With r2SCAN+SOC, we obtain for SnGaZn5 (space group P4/mmm) a DOS near EF (about ±0.2 eV) of 0.320 states/eV per atom. Calculations on A15 SnZr3 with optB88-vdW yield a DOS near EF (about ±0.2 eV) of 1.374 states/eV per atom. With DFT-HSE06, we obtain for D022 Pd3V (space group I4/mmm) ((001) plane strained biaxially by -2%) (remark: doubtful: the run may have ended in a false, metastable or unconverged electronic or spin state) a DOS near EF (about ±0.2 eV) of 0.330 states/eV per atom, a spin polarization near the Fermi level of 14.14 %, a largest atomic spin magnetic moment of 1.294 Bohr magnetons and a mean in-plane stress (negative in compression) of -5.211 GPa. Calculations on AlNb2C MAX phase with DFT-HSE06 yield a DOS near EF (about ±0.2 eV) of 0.324 states/eV per atom. Calculations on Ga2PN (space group P4/mmm) (-2.4% biaxial strain in the (001) plane) with DFT-HSE06 yield a DOS near EF (about ±0.2 eV) of 0.229 states/eV per atom, an avg. Fermi velocity vF of 6.895 10⁵ m/s, a strain energy per atom of 15.29 meV/atom and a mean in-plane stress (negative in compression) of -8.141 GPa. Calculations on Al3Ru2 (space group I4/mmm) with r2SCAN+rVV10 yield a DOS near EF (about ±0.2 eV) of 0.249 states/eV per atom. With optB88-vdW, we obtain for Ta2W5 (space group R-3m) a DOS near EF (about ±0.2 eV) of 0.397 states/eV per atom. With DFT-HSE06, we obtain for L12 Al3Ti (space group Pm-3m) ([110], [001] shear strain component = +1.5%) a DOS near EF (about ±0.2 eV) of 0.493 states/eV per atom, an avg. Fermi velocity vF of 5.813 10⁵ m/s, a strain energy per atom of 0.830 meV/atom and a σ_shear of 1.193 GPa.